First-principles data

Cs2LiCu3F12 [R-3m] was studied in r²SCAN, where its mean Bader charge (Cs) equals 0.95 e, its mean Bader charge (Li) equals 0.92 e, its mean Bader charge (Cu) equals 1.76 e and its mean Bader charge (F) equals -0.68 e.